First-principles data

* (SiO2)0.773(B2O3)0.227 glass: r2SCAN+rVV10 (remark: a learned potential made the glass) density 2.085 g/cm³, mean coordination of the cations 3.62, mean bond length 1.541 Å, formation energy -2.82 eV/atom
* Ge19Se72S9 glass: r2SCAN+rVV10 (remark: a learned potential made the glass) density 4.000 g/cm³, Young's modulus 12.4 GPa, mean coordination 2.38, mean bond length 2.351 Å, formation energy -0.0936 eV/atom